Calculated properties

Task: estimate the DFT (PBEsol) result for HfNi5 (space group Cmmm, orthorhombic).
Answer: near-Fermi-level density of states (DOS, window half-width ≈ 0.2 eV) 1.021 states/eV per atom